osbornite (titanium nitride), (110) surface plane, 10.5 Å thick by WC => work function 2.95 eV; vs measured: TiN (Fm-3m): work function 4.7 eV
Sc₂CN(110) surface [P4/mmm], 11.5 Å thick by r2SCAN meta-GGA => work function 4.22 eV
rock-salt ZrN [Fm-3m], (001) surface, 9.2 Å film by DFT (PBE) => work function 2.13 eV; vs measured: ZrN (Fm-3m): work function 3.9 eV
VS2 [P42/mnm], (100) surface, 8.5 Å film by DFT (PBE) => work function 5.66 eV
orthorhombic PtSi [Pnma], (100) surface, 5.6 Å film by DFT (PBEsol) => work function 5.20 eV; vs measured: PtSi (Pnma): work function 5.4 eV (300 K)
tellurium (Te), (0001)-oriented film, approximately 14 Å thick, with Se on the outermost Te sites by DFT (PBEsol) => work function 5.01 eV
NiTiGe(010) surface [Pnma], 5.6 Å thick by DFT (PBE) => work function 4.26 eV
GaZn₂Ni₃(110) surface [P4/mmm], 3.9 Å thick by DFT-LDA => work function 4.71 eV
WMo2 [C2/m], (010) surface, 6.6 Å film by DFT (PBEsol) => work function 4.84 eV
manganese (Mn) [Fm3̄m], (111) surface plane, 10.1 Å thick by RPBE (remark: doubtful) => work function 4.73 eV; vs measured: Mn (I-43m): work function 3.95 eV
TiZrGe₂Si₂(110) surface [F222], 4.3 Å thick by DFT (PBEsol) => work function 4.31 eV
Li2RuSb2 [Cmcm], (010) surface, 7.0 Å film by DFT (PBEsol) => work function 3.89 eV
FeMnSe₂ [P4̄m2], nanosheet, N = 4 layers by rev-vdW-DF2 => work function 4.60 eV
NiAs-type SnAu(101̄0) surface, 15.3 Å thick by DFT (PBE) => work function 4.15 eV
B2 cobalt aluminide(110) surface [Pm3̄m], 12.0 Å thick by DFT (PBE) => work function 4.87 eV
Ti₂SeS(112̄0) surface [P6̄m2], 11.5 Å thick by vdW-DF-cx => work function 3.57 eV